Computed values

Within r2SCAN, WGeAs (C2/m, no. 12) is found to have an E_f of 0.0 eV/atom. K2V3O8 (P4bm) was studied in r2SCAN, where its E_f equals -2.6 eV/atom. Within r2SCAN, ThZr₅N₅ (C2/m, no. 12) is found to have an E_f of -1.7 eV/atom. Within r2SCAN+rVV10, Y3CuGe2 (Pnma) is found to have an E_f of -0.8 eV/atom. Sr₇Pb₃N₂ (I4/mmm, no. 139) was studied in r2SCAN, where its E_f equals -0.7 eV/atom. Within r2SCANh, SnGe₂₃O₄₈ (C2, no. 5) is found to have an E_f of -1.8 eV/atom. YRu₃Si₂ (P6/mmm, no. 191) was studied in r2SCAN, where its E_f equals -0.7 eV/atom. calcite-type strontium carbonate was studied in HSE06, where its E_f equals -2.3 eV/atom. In experiments on SrCO3 (Pnma), the formation enthalpy is -1235 kJ/mol. Within r2SCAN+rVV10, empressite (AgTe) is found to have an E_f of -0.1 eV/atom. Sc₂Sb (P4/nmm, no. 129) was studied in r2SCAN, where its E_f equals -0.9 eV/atom. La₇Co₂In₃ (Cmmm, no. 65) was studied in r2SCAN, where its E_f equals -0.3 eV/atom. Within r2SCAN, Pt₂InBi (P6̄m2, no. 187) is found to have an E_f of -0.5 eV/atom. CaInO₂Cl (C2/m, no. 12) was studied in r2SCAN+rVV10, where its E_f equals -2.4 eV/atom. Within r2SCAN, MnZr₂₃N₁₂ (Pmm2, no. 25) is found to have an E_f of -1.3 eV/atom. AgCu₂PSe₄ (I4̄2m, no. 121) was studied in r2SCAN, where its E_f equals -0.2 eV/atom. ordered Zr₀.₅Ti₀.₅As (P6₃mc, no. 186) was studied in r2SCAN, where its E_f equals -1.2 eV/atom.